DFT results

1. CsPbI₂Br (#47), started as P21/m: GGA-PBE energy relative to the Pmmm structure 0.00 meV/atom